DFT (r2SCAN) predicts that Heusler Rh2CuSn has a plasma frequency of 5.15 eV, a rms Fermi velocity of 6.11 ×10⁵ m/s and a resistivity times mean free path of 13.4 ×10⁻¹⁶ Ω m². DFT (r2SCAN) gives V4W2Al3 (space group P-1) a plasma frequency of 3.00 eV, a rms Fermi velocity of 3.03 ×10⁵ m/s, a resistivity times mean free path of 18.1 ×10⁻¹⁶ Ω m², a lowest plasma frequency of 2.62 eV, a highest plasma frequency of 3.31 eV and a resistivity times mean free path along best axis of 15.0 ×10⁻¹⁶ Ω m². DFT (r2SCAN) gives Ba5Mg4Ga (space group P4/mmm, #123) a plasma frequency of 3.11 eV, a rms Fermi velocity of 4.41 ×10⁵ m/s, a resistivity times mean free path of 23.4 ×10⁻¹⁶ Ω m², a lowest plasma frequency of 2.24 eV, a highest plasma frequency of 3.47 eV and a resistivity times mean free path along best axis of 19.1 ×10⁻¹⁶ Ω m². DFT (r2SCAN) predicts that YCoGa4 (space group Pmma, #51) has a plasma frequency of 2.36 eV, a rms Fermi velocity of 3.67 ×10⁵ m/s, a resistivity times mean free path of 38.6 ×10⁻¹⁶ Ω m², a lowest plasma frequency of 2.27 eV, a highest plasma frequency of 2.47 eV and a resistivity times mean free path along best axis of 31.3 ×10⁻¹⁶ Ω m². r2SCAN+rVV10 predicts that Ba5La3Te8 (space group R-3m) has a plasma frequency of 3.13 eV, a rms Fermi velocity of 5.96 ×10⁵ m/s, a resistivity times mean free path of 30.9 ×10⁻¹⁶ Ω m², a lowest plasma frequency of 3.09 eV, a highest plasma frequency of 3.15 eV and a resistivity times mean free path along best axis of 30.8 ×10⁻¹⁶ Ω m². DFT (r2SCAN) gives LaScB12 (space group P4/mmm) a plasma frequency of 4.57 eV, a rms Fermi velocity of 7.44 ×10⁵ m/s, a resistivity times mean free path of 18.2 ×10⁻¹⁶ Ω m², a lowest plasma frequency of 4.06 eV, a highest plasma frequency of 4.81 eV and a resistivity times mean free path along best axis of 16.2 ×10⁻¹⁶ Ω m². DFT (r2SCAN) gives Au2AgGa (space group P4/mmm, #123) a plasma frequency of 8.29 eV, a rms Fermi velocity of 12.2 ×10⁵ m/s, a resistivity times mean free path of 9.24 ×10⁻¹⁶ Ω m², a lowest plasma frequency of 7.50 eV, a highest plasma frequency of 8.66 eV and a resistivity times mean free path along best axis of 8.39 ×10⁻¹⁶ Ω m². DFT (r2SCAN) predicts that La2PtAg3 (space group Pmm2) has a plasma frequency of 3.97 eV, a rms Fermi velocity of 4.48 ×10⁵ m/s, a resistivity times mean free path of 15.1 ×10⁻¹⁶ Ω m², a lowest plasma frequency of 3.49 eV, a highest plasma frequency of 4.35 eV and a resistivity times mean free path along best axis of 12.8 ×10⁻¹⁶ Ω m².